## otherwise H-covered Si(110), band of the bend of SiH bonded to three Si (2 modes per cell) at the reacting site after the step SiH3* → SiH* + H2(g) (at two bonded surface atoms (Ge-SiH3 and Ge-H)), 1.3 nm² cell
rev-vdW-DF2 results
remark: the product may have lower forms
intensity-weighted average harmonic wavenumber: 608 cm⁻¹